Calculated properties

beta-MgMoO4, Mo-on-Mg antisite defect, site 4i at 0.2 0 0.36 by r2SCAN with HSE06 band edges (remark: further charges may be stable) -> spectral width of the emission at room temperature (e⁻ capture, initial q = +2) 0.58 eV
TbSF (P4/nmm, #129), S vacancy by r2SCAN with HSE06 band edges (remark: further charges may be stable) -> luminescence band width at room temperature for capture of a hole by the defect with charge +1 0.50 eV
AgZn3GaS5 (P1, #1), Pm at the Ag position, site 1a at 0 0 0 by r2SCAN with HSE06 band edges (remark: further charges may be stable) -> luminescence band width at room temperature for capture of a hole by the defect with charge +1 0.28 eV
K2LiGaF6 (Fm-3m, #225), Li-on-Ga antisite defect by r2SCAN with HSE06 band edges (remark: further charges may be stable) -> spectral width of the emission at room temperature (e⁻ capture, initial q = -1) 1.02 eV
MgBeS2 (I-42d), Mg vacancy by r2SCAN with HSE06 band edges -> spectral width of the emission at room temperature (e⁻ capture, initial q = -1) 0.46 eV
rhombohedral YOF (R-3m), S on F's site by r2SCAN with HSE06 band edges (remark: further charges may be stable) -> spectral width of the emission at room temperature (e⁻ capture, initial q = 0) 0.67 eV
RbTiO(PO4) (Pna21), Ta on Ti's site, site 4a at 0.13 0.5 0.57 by r2SCAN with HSE06 band edges (remark: further charges may be stable; Its formation energy is below zero at every Fermi level, so either the crystal takes up this defect in bulk, or a competing phase that would limit it isn't listed) -> luminescence band width at room temperature for capture of a hole by the defect with charge 0 0.74 eV
Pt2SnS6 (C2/m, #12), S-on-Sn antisite defect by r2SCAN+rVV10 with HSE06 band edges (remark: further charges may be stable) -> spectral width of the emission at room temperature (e⁻ capture, initial q = +1) 0.22 eV